Calculated properties

r2SCAN+rVV10 gives amorphous C52Si24N14B10 at 2.998 g/cm³ (remark: a learned potential made the glass) a modulus of elasticity in tension of 344 GPa, a mean coordination number (MCN) of 3.65, a mean bond distance of 1.685 Å, an energy of formation ΔE_f of 0.0665 eV/atom and a hydrostatic pressure P of 8.5 GPa.

r2SCAN+rVV10 gives C71H29 glass (2.306 g/cm3) (remark: a learned potential made the glass) a modulus of elasticity in tension of 294 GPa, a mean coordination number (MCN) of 3.40, a mean bond distance of 1.474 Å, an energy of formation ΔE_f of 0.287 eV/atom and a hydrostatic pressure P of 11 GPa.

r2SCAN+rVV10 predicts that H50C38O6Si6 glass (1.908 g/cm3) (remark: a learned potential made the glass) has a modulus of elasticity in tension of 85.1 GPa, a mean bond distance of 1.606 Å, an energy of formation ΔE_f of -0.247 eV/atom and a hydrostatic pressure P of 7.5 GPa.

r2SCAN+rVV10 gives C84Si10H6 glass (2.909 g/cm3) (remark: a learned potential made the glass) a modulus of elasticity in tension of 438 GPa, a mean coordination number (MCN) of 3.64, a mean bond distance of 1.606 Å, an energy of formation ΔE_f of 0.564 eV/atom and a hydrostatic pressure P of 9.4 GPa.